ωB97M-V/SMD//B3LYP-D4 gives the breaking of the Hf-O bond in a cluster model of HfO2, HfF3-OHf(OH)3, on reaction with F⁻ in the aqueous phase (with 3 extra explicit water molecules and 1 M etchant, route where the new group first attaches to the metal) (remark: this method missed its lab check; includes the metal's uptake of water; the metal may hold too few waters; forms with a further bridge, which can be much lower, were left out) a reactant complex (RC) electronic energy relative to infinitely separated reactants of -187.0 kJ/mol, an Eel(TS1, Hf-F formation) − Eel(separated reactants) of -164.9 kJ/mol, an INT electronic energy vs. separated reactants (non-water ligand added to metal, target bond unbroken) of -257.6 kJ/mol, a relative electronic energy of TS2 (Hf-O scission, separated reactants as zero) of -182.4 kJ/mol and a product complex (PC) electronic energy relative to infinitely separated reactants of -206.8 kJ/mol.
ωB97M-V/SMD//B3LYP-D4 predicts that the aqueous oxidation of the Si-Si bond of Si(SiH3)F2-SiH3 (a cluster model of silicon) by H2O2 (no further explicit waters, etchant at 1 mol/L, one-step oxidation) (remark: this method missed its lab check) has a reactant complex (RC) electronic energy relative to infinitely separated reactants of -20.0 kJ/mol and a product complex (PC) electronic energy relative to infinitely separated reactants of -584.7 kJ/mol.